Calculated properties

Formula & Space group & System & Functional & Remark & top zone-centre optical mode [cm⁻¹] \\
\hline
Ga2 Li1 Pd1 & Fm$\bar{3}$m & - & SevenNet-l3i5 (machine-learned potential) & without LO-TO splitting & 330 \\
Cu1 Ga1 S1 Te1 & R3m & uniaxial [0001] strain of +2% & PBEsol & doubtful; without LO-TO splitting & 359 \\
Mo1 Se1 Te1 & - & two-dimensional (2D) nanosheet, +3% uniaxial strain along the shortest lattice vector & PBE & without LO-TO splitting & 312 \\
Hf1 S1 Te1 & - & two-dimensional (2D) nanosheet, both in-plane lattice constants changed by +0.75% & PET-MAD-S 1.6+D3(BJ) (machine-learned potential) & without LO-TO splitting & 300 \\